Crystal	Symmetry	Case	Method	Result
monoclinic Ir1 Ni2 Pd1 Si8 Ta4	No. 8	-	PBEsol	DOS near E_F (about ±0.4 eV) 0.409 states/eV per atom; formation energy referenced to the Pm phases of Ta₂PdNiSi₄ and Ta₂IrNiSi₄ 8.297 meV atom⁻¹
monoclinic Al2 Ba6 Cu3 Ga19	No. 5	middle pair	rev-vdW-DF2	DOS near E_F (about ±0.4 eV) 0.346 states/eV per atom
rhombohedral Al3 Hf1 Ni4	No. 166	Ga_{Al} (8-fold site), 1 in 12	SOGGA	DOS near E_F (about ±0.4 eV) 0.511 states/eV per atom
fluorite-type PtAl₂	-	Ti_{Pt}, 1 in 8	PBEsol	DOS near E_F (about ±0.4 eV) 0.520 states/eV per atom